First-principles data

crystal  space group  system  theory  result
FeIr$_{4}$In$_{3}$  No. 123  -  HSE06  magnetic moment per atom 0.58 μB per atom
Lu2Mo2C3  C2/m  +1.5% biaxial strain in the (001) plane, other dimensions held  LDA  mean density of states in a window of roughly ±0.2 eV centred on E$_{F}$ 0.337 states/eV per atom
Mo2AsP  Pmm2  -  r2SCAN  theoretical bandgap energy 0.00 eV
Hf$_{2}$TaB$_{6}$  No. 191  -  PBEsol  c$_{33}$ 454.8 GPa; c$_{44}$ 264.3 GPa; Poisson's ratio (Voigt–Reuss–Hill average) 0.173; v$_{L}$ (polycrystal) 7.148 km/s; transverse elastic wave velocity in the polycrystal 4.493 km/s; θ$_{D}$ from elastic constants 695.1 K